Computed values

ZrO2 (space group P42/nmc), Ga on Zr's site by DFT (r2SCAN) -> nearest-neighbor Ga-O distance (charge state +1) 1.86 Å, displacement of Ga from the lattice site in charge state +1 0.42 Å, nearest-neighbor Ga-O distance (charge state -1) 1.91 Å, displacement of Ga from the lattice site in charge state -1 0.00 Å